At the PET-MAD-S 1.6 (machine-learned potential) level, Cd2Mg2Te5Zn (space group #44) shows a bulk modulus K of 39 GPa.

According to PET-OMAD-S (machine-learned potential), AsI3Zn3 (space group #6) has a bulk modulus K of 26 GPa.